Computed values

- KCa2PuBr8 (P2/m, monoclinic): r2SCAN+rVV10 heat of formation -2.1 eV/atom
- TlH3F4 (R-3c, rhombohedral): r2SCAN heat of formation -1.8 eV/atom
- Cs2SCl6 (Fm-3m, cubic): r2SCAN+rVV10 heat of formation -1.3 eV/atom
- CeBi3S6 (P21/m, monoclinic): r2SCAN+rVV10 heat of formation -0.9 eV/atom
- Ag2Mo3O9(SeO3) (P21/c, monoclinic): r2SCAN heat of formation -1.6 eV/atom
- BaRhIrZn (R3m, rhombohedral): r2SCAN heat of formation -0.3 eV/atom
- Y3Ni7Si2 (R-3m): r2SCAN heat of formation -0.6 eV/atom
- Cs2NaCu2Cl6 (C2/m, monoclinic): r2SCAN+U+rVV10 heat of formation -1.5 eV/atom
- BaSr7MnFe7O24 (R3m, rhombohedral): r2SCAN+U heat of formation -2.3 eV/atom
- Cu4InSn (F-43m): r2SCAN heat of formation 0.0 eV/atom
- Er2MgS4 (Fd-3m): r2SCAN heat of formation -2.2 eV/atom
- BaMgAgSn2 (I-4m2, tetragonal): r2SCAN heat of formation -0.5 eV/atom
- Ba3PuNb2O9 (P-3m1, trigonal): r2SCAN heat of formation -3.2 eV/atom
- C13H13ClCuN2O3 (P-1, triclinic): r2SCAN+rVV10 heat of formation -0.3 eV/atom
- CrFe3Ir4 (I4/mmm, tetragonal): r2SCAN heat of formation -0.2 eV/atom
- Tl3Ca2HgF9 (P-3m1, trigonal): r2SCAN heat of formation -2.7 eV/atom